Calculated properties

Formula  System  Theory  Remark  Desorption energy of the gas-phase product [eV]
non-crystalline Si3N4 with surface concentrations [NH2] = 4.3 nm⁻² and [NH] = 4.3 nm⁻²  etch step (*N)2SiF2 + HF(g) + HF(g) → (*N)SiF3 + *NH + HF(g) (HF breaking the Si-N back bond, with a second HF as the proton's relay; once the site has reacted with 1 HF), at the Si that starts bonded to F at 1.59, F at 1.61, N at 1.73 and N at 1.75 Å, whose 1.73 Å bond breaks, 1.16 nm² cell  RPBE//r2SCAN+rVV10  not checked against measurements; a better way to the gas may need less; its edge-sharing tetrahedra may be unusually reactive; one patch of a glass that a learned potential made; one site of one small amorphous model; the surface is metastable, as it has a lower form  0.46
α-cristobalite SiO2(101) with 4.9 × 10¹⁴ OCH3 cm⁻²  etch step (*O)3Si(OCH3) + HF(g) + NH3(g) → (*O)2SiF(OCH3) + *OH + NH3(g) (HF breaking the Si-O back bond, with NH3 as the proton's relay), 1.63 nm² cell  HSE06-D3(BJ)//r2SCAN+rVV10 with a ωB97M-V cluster correction  not checked against measurements; a better way to the gas may need less  0.50